## CdSnCaO$_3$ (P4mm, no. 99), keeping the CaSnZnO$_3$ lattice
rev-vdW-DF2 results
DOS near E$_F$ (about ±0.4 eV): 0.093 states/eV per atom